Calculated properties

scolecite (CaAl2Si3O10·3H2O) was studied in r2SCAN, where its electron eff. mass (17° off the (100) normal) equals 0.51 mₑ and its electron effective mass perpendicular to that direction equals 0.52 mₑ.